DFT results

1. ZnInGaO4 in R3m, N on O's site, ordered model, (3 Ga + 1 Zn)-coordinated O site, neutral, 1 unpaired electron, 1e20 defects/cm³: r²SCAN + T-matrix and Boltzmann transport (remark: this method missed its lab check; leaves out scattering by the defect's spin or reorientation; the real, disordered material conducts heat much less well) mean phonon-defect scattering rate τ⁻¹ at a frequency of 2 THz 0.81 ns⁻¹
2. beta-Si₃N₄ in P6₃/m, No. 176, Fe at an interstitial site (Feᵢ), charge +2, 4 unpaired electrons, no free-carrier scattering, 1e20 defects/cm³: r²SCAN + T-matrix and Boltzmann transport (remark: this method missed its lab check on dopants that give free carriers; the defect's scattering is probably a little low; leaves out scattering by the defect's spin or reorientation; this method makes the pure crystal's conductivity far too high; rough, as an atom is too loosely held to be harmonic) mean phonon-defect scattering rate τ⁻¹ at a frequency of 2 THz 1.2 ns⁻¹, mean phonon-defect scattering rate τ⁻¹ at a frequency of 3 THz 9.2 ns⁻¹, mean phonon-defect scattering rate τ⁻¹ at a frequency of 4 THz 25 ns⁻¹, mean phonon-defect scattering rate τ⁻¹ at a frequency of 6 THz 24 ns⁻¹, mean phonon-defect scattering rate τ⁻¹ at a frequency of 8 THz 43 ns⁻¹, mean phonon-defect scattering rate τ⁻¹ at a frequency of 12 THz 37 ns⁻¹
3. 4H-SiC, Fe at the Si position (Fe_{Si}), 4H polytype, hexagonal (h) Si site, charge +2, 2 unpaired electrons, no free-carrier scattering, 1e20 defects/cm³: r²SCAN + T-matrix and Boltzmann transport (remark: this method missed its lab check on dopants that give free carriers; the defect's scattering is probably a little low; leaves out scattering by the defect's spin or reorientation) mean phonon-defect scattering rate τ⁻¹ at a frequency of 2 THz 0.20 ns⁻¹, mean phonon-defect scattering rate τ⁻¹ at a frequency of 3 THz 1.1 ns⁻¹, mean phonon-defect scattering rate τ⁻¹ at a frequency of 4 THz 4.1 ns⁻¹, mean phonon-defect scattering rate τ⁻¹ at a frequency of 6 THz 84 ns⁻¹, mean phonon-defect scattering rate τ⁻¹ at a frequency of 8 THz 130 ns⁻¹, mean phonon-defect scattering rate τ⁻¹ at a frequency of 12 THz 97 ns⁻¹
4. c-BN, Fe at the B position (Fe_{B}), charge -2, 3 unpaired electrons, no free-carrier scattering, 1e20 defects/cm³: r²SCAN + T-matrix and Boltzmann transport (remark: this method missed its lab check on dopants that give free carriers; the defect's scattering is probably a little low; leaves out scattering by the defect's spin or reorientation) mean phonon-defect scattering rate τ⁻¹ at a frequency of 3 THz 0.63 ns⁻¹, mean phonon-defect scattering rate τ⁻¹ at a frequency of 4 THz 3.0 ns⁻¹, mean phonon-defect scattering rate τ⁻¹ at a frequency of 6 THz 180 ns⁻¹, mean phonon-defect scattering rate τ⁻¹ at a frequency of 8 THz 170 ns⁻¹, mean phonon-defect scattering rate τ⁻¹ at a frequency of 12 THz 86 ns⁻¹, mean phonon-defect scattering rate τ⁻¹ at a frequency of 16 THz 150 ns⁻¹
5. zinc-blende ZnSe, As at the Se position (As_{Se}), charge -1, no free-carrier scattering, 1e20 defects/cm³: r²SCAN + T-matrix and Boltzmann transport (remark: this method missed its lab check on dopants that give free carriers; the defect's scattering is probably a little low; the change in the bonds probably reaches beyond the atoms calculated) mean phonon-defect scattering rate τ⁻¹ at a frequency of 0.5 THz 0.0013 ns⁻¹, mean phonon-defect scattering rate τ⁻¹ at a frequency of 1 THz 0.057 ns⁻¹, mean phonon-defect scattering rate τ⁻¹ at a frequency of 1.5 THz 1.4 ns⁻¹, mean phonon-defect scattering rate τ⁻¹ at a frequency of 2 THz 14 ns⁻¹, mean phonon-defect scattering rate τ⁻¹ at a frequency of 3 THz 14 ns⁻¹
6. ZB InAs, Gd at the In position (Gd_{In}), neutral, 1e20 defects/cm³: PBEsol (partly with r²SCAN force constants) + T-matrix and Boltzmann transport (remark: the same calculation in r2SCAN missed its lab check; the host's gap nearly or wholly closes in this functional) mean phonon-defect scattering rate τ⁻¹ at a frequency of 0.5 THz 0.57 ns⁻¹, mean phonon-defect scattering rate τ⁻¹ at a frequency of 1 THz 59 ns⁻¹, mean phonon-defect scattering rate τ⁻¹ at a frequency of 1.5 THz 53 ns⁻¹, mean phonon-defect scattering rate τ⁻¹ at a frequency of 2 THz 32 ns⁻¹
7. monoclinic HfO2 in P21/c, interstitial Mg, charge +2, no free-carrier scattering, 1e20 defects/cm³: PBEsol (partly with r²SCAN force constants) + T-matrix and Boltzmann transport (remark: the same calculation in r2SCAN missed its lab check on dopants that give free carriers; the defect's scattering is probably a little low; the host's anharmonic force constants fit less well than usual) mean phonon-defect scattering rate τ⁻¹ at a frequency of 1.5 THz 3.7 ns⁻¹, mean phonon-defect scattering rate τ⁻¹ at a frequency of 2 THz 14 ns⁻¹, mean phonon-defect scattering rate τ⁻¹ at a frequency of 3 THz 68 ns⁻¹, mean phonon-defect scattering rate τ⁻¹ at a frequency of 4 THz 82 ns⁻¹, mean phonon-defect scattering rate τ⁻¹ at a frequency of 6 THz 110 ns⁻¹, mean phonon-defect scattering rate τ⁻¹ at a frequency of 8 THz 110 ns⁻¹
8. corundum-type Ga₂O₃, Zn at the Ga position (Zn_{Ga}), charge +1, 2 unpaired electrons, no free-carrier scattering, 1e20 defects/cm³: PBEsol (partly with r²SCAN force constants) + T-matrix and Boltzmann transport (remark: the same calculation in r2SCAN missed its lab check on dopants that give free carriers; the defect's scattering is probably a little low; leaves out scattering by the defect's spin or reorientation; the change in the bonds probably reaches beyond the atoms calculated; sensitive to a small gap between the defect's levels) mean phonon-defect scattering rate τ⁻¹ at a frequency of 1.5 THz 1.5 ns⁻¹, mean phonon-defect scattering rate τ⁻¹ at a frequency of 2 THz 4.7 ns⁻¹, mean phonon-defect scattering rate τ⁻¹ at a frequency of 3 THz 49 ns⁻¹, mean phonon-defect scattering rate τ⁻¹ at a frequency of 4 THz 59 ns⁻¹, mean phonon-defect scattering rate τ⁻¹ at a frequency of 6 THz 54 ns⁻¹, mean phonon-defect scattering rate τ⁻¹ at a frequency of 8 THz 120 ns⁻¹
9. monoclinic ZrO₂, Ge at the Zr position (Ge_{Zr}), neutral, 1e20 defects/cm³: PBEsol (partly with r²SCAN force constants) + T-matrix and Boltzmann transport (remark: the same calculation in r2SCAN missed its lab check; the host's anharmonic force constants fit less well than usual) mean phonon-defect scattering rate τ⁻¹ at a frequency of 1.5 THz 1.0 ns⁻¹, mean phonon-defect scattering rate τ⁻¹ at a frequency of 2 THz 3.2 ns⁻¹, mean phonon-defect scattering rate τ⁻¹ at a frequency of 3 THz 31 ns⁻¹, mean phonon-defect scattering rate τ⁻¹ at a frequency of 4 THz 70 ns⁻¹, mean phonon-defect scattering rate τ⁻¹ at a frequency of 6 THz 72 ns⁻¹, mean phonon-defect scattering rate τ⁻¹ at a frequency of 8 THz 110 ns⁻¹
10. diamond cubic Si in Fd-3m, Te on Si's site, neutral, 1e20 defects/cm³: r²SCAN + T-matrix and Boltzmann transport (remark: this method missed its lab check; rough, as its electronic state depends on the k-points; sensitive to a small gap between the defect's levels) mean phonon-defect scattering rate τ⁻¹ at a frequency of 1 THz 0.83 ns⁻¹, mean phonon-defect scattering rate τ⁻¹ at a frequency of 1.5 THz 7.3 ns⁻¹, mean phonon-defect scattering rate τ⁻¹ at a frequency of 2 THz 140 ns⁻¹, mean phonon-defect scattering rate τ⁻¹ at a frequency of 3 THz 110 ns⁻¹, mean phonon-defect scattering rate τ⁻¹ at a frequency of 4 THz 130 ns⁻¹, mean phonon-defect scattering rate τ⁻¹ at a frequency of 6 THz 150 ns⁻¹
11. wurtzite ZnO in P63mc, V on Zn's site, charge +1, 2 unpaired electrons, no free-carrier scattering, 1e20 defects/cm³: r²SCAN + T-matrix and Boltzmann transport (remark: this method missed its lab check on dopants that give free carriers; the defect's scattering is probably a little low; leaves out scattering by the defect's spin or reorientation) mean phonon-defect scattering rate τ⁻¹ at a frequency of 1.5 THz 0.59 ns⁻¹, mean phonon-defect scattering rate τ⁻¹ at a frequency of 2 THz 1.7 ns⁻¹, mean phonon-defect scattering rate τ⁻¹ at a frequency of 3 THz 15 ns⁻¹, mean phonon-defect scattering rate τ⁻¹ at a frequency of 4 THz 12 ns⁻¹
12. cubic AlAs, F at an interstitial site (Fᵢ), charge -1, no free-carrier scattering, 1e20 defects/cm³: r²SCAN + T-matrix and Boltzmann transport (remark: this method missed its lab check on dopants that give free carriers; the defect's scattering is probably a little low) mean phonon-defect scattering rate τ⁻¹ at a frequency of 0.5 THz 0.017 ns⁻¹, mean phonon-defect scattering rate τ⁻¹ at a frequency of 1 THz 0.30 ns⁻¹, mean phonon-defect scattering rate τ⁻¹ at a frequency of 1.5 THz 1.9 ns⁻¹, mean phonon-defect scattering rate τ⁻¹ at a frequency of 2 THz 11 ns⁻¹, mean phonon-defect scattering rate τ⁻¹ at a frequency of 3 THz 59 ns⁻¹, mean phonon-defect scattering rate τ⁻¹ at a frequency of 4 THz 52 ns⁻¹